Calculated properties

Calculations on a Cu vacancy in stannite Cu2CdSiTe4 (I-42m, No. 121) with the study of a defect (r2SCAN, against HSE06's band edges) yield an E_f(defect) at EF = (EV + EC)/2 for the most favorable chemical potentials of 0.00 eV.